DFT results

When GaFe4Ti3 [P4/mmm] is calculated with PET-OMat-S (machine-learned potential), the lowest optical-branch frequency at the BZ center (negative for an imaginary mode) is 92.37 cm-1. We ran vdW-DF2 on PtSn4-type Sn4Ir and found that its near-Fermi-level density of states (DOS, window half-width ≈ 0.2 eV) is 0.390 states/eV per atom. We ran r2SCAN on GaNiPt4 [Cmmm] (opposite spins on successive (001) layers) and found that its magnetic moment is 0.00 μB/atom. We ran PBEsol on InAlAgLiS4 [I-4] and found that its lowest optical-branch frequency at the BZ center (negative for an imaginary mode) is 52.29 cm-1, its one-third of the trace of the high-frequency dielectric tensor is 5.696 and its directionally averaged long-wavelength refractive index is 2.387. We ran PBEsol on Ni6PtPd3 [Cm] (Cm-ordered, unlike-pair fraction 41%) and found that its near-Fermi-level density of states (DOS, window half-width ≈ 0.4 eV) is 1.475 states/eV per atom, its spin polarization near the Fermi level is -56.58 %, its maximum local spin moment is 0.797 μ_B and its energy relative to the Pm ordering with 54% unlike pairs is -11.53 meV per atom. We ran LDA on alpha-cristobalite SiO2 [P41212] and found that its electron effective mass is 0.53 m_0. Experiment gives SiO2 (amorphous) an electron mass of 0.5 m_e (film, tunnelling effective mass, thermally grown thin oxide, Fowler-Nordheim tunnelling). We ran LDA on Sn6TeSe [Pmm2] (biaxial ε∥ = +1.6%, (010) plane) and found that its atomic volume is 28.1 A^3/atom. When Pb5MgSe3Te3 [P3m1] is calculated with LDA, the theoretical band-gap energy is 0.32 eV. We ran r2SCAN+D3(BJ) on C6H8Br4Hg2N2 [P-1] and found that its bulk modulus K is 12 GPa. When C7H6N4Se3 [P-1] is calculated with HSE06+D3, the electron effective mass is 1.65 m_0. When BiIn [P4/nmm] (biaxial ε∥ = +2.4%, (110) plane) is calculated with HSE12, the theoretical band-gap energy is 0.00 eV. When TiZrN2 [C2] (biaxial ε∥ = -3%, (010) plane) is calculated with HSEsol, the near-Fermi-level density of states (DOS, window half-width ≈ 0.4 eV) is 0.300 states/eV per atom.